First-principles data

When ordered CdI1.5Cl1.5 [C2, no. 5] is calculated with PBEsol (remark: doubtful: the cell and its end members may not have kept one structure), the energy relative to the composition-weighted average of CdI3 and CdCl3 in their C2 forms is -35.51 meV per atom.